First-principles data

Within r²SCAN, ScNi4Sn intermetallic [F-43m, No. 216] is found to have a root-mean-square band velocity at E_F of 2.66 10⁵ m/s, an intraband plasma frequency for a-axis polarisation of 2.97 eV, a ħω_p,b of 2.97 eV and a c-axis plasma frequency of 2.97 eV. Within r²SCAN, the rubidium aluminum oxide RbAlO2 [Fd-3m, No. 227] is found to have a bulk modulus B_0 of 101 GPa.